According to r²SCAN, CaNiSn3 in I4mm has a ρ_calc of 6.37 g cm⁻³, an E_hull (compound itself excluded from the hull) of 55 meV/atom, an energy of cohesion of 3.66 eV per atom and a DOS(E_F) of 0.32 per eV per atom.

At the r²SCAN level, MgPb2 in P-3m1 shows a ρ_calc of 8.62 g cm⁻³, an E_hull (compound itself excluded from the hull) of 83 meV/atom, an energy of cohesion of 2.45 eV per atom and a DOS(E_F) of 0.50 per eV per atom.

At the r2SCAN+rVV10 level, PtS2 in R-3m shows a ρ_calc of 7.23 g cm⁻³, an E_hull (compound itself excluded from the hull) of 9 meV/atom and an energy of cohesion of 4.53 eV per atom. In experiments on PtS2 (P-3m1), the density is 7.66 g/cm³ (298 K) and the cohesive energy is 4.25 eV per atom (heats of formation).

At the r2SCAN+rVV10 level, In2TeSe2 in I4_1md shows a ρ_calc of 5.05 g cm⁻³, an E_hull (compound itself excluded from the hull) of 9 meV/atom and an energy of cohesion of 3.22 eV per atom.

At the GGA-PBEsol level, Y3BiMgSe3 in Pm-3m shows a ρ_calc of 6.08 g cm⁻³, an E_hull (compound itself excluded from the hull) of 123 meV/atom and a DOS(E_F) of 0.38 per eV per atom.

According to r²SCAN, Zn3TeO6 in Ia-3 has a ρ_calc of 6.28 g cm⁻³, an E_hull (compound itself excluded from the hull) of 44 meV/atom and an energy of cohesion of 3.80 eV per atom.

At the r²SCAN level, Ta2V4O9 in P-3c1 shows a ρ_calc of 7.16 g cm⁻³, an E_hull (compound itself excluded from the hull) of 7 meV/atom and an energy of cohesion of 6.69 eV per atom.

At the r2SCAN+rVV10 level, Be2HgP2 in P-3m1 shows a ρ_calc of 6.07 g cm⁻³, an E_hull (compound itself excluded from the hull) of 252 meV/atom, an energy of cohesion of 3.15 eV per atom and a DOS(E_F) of 0.20 per eV per atom.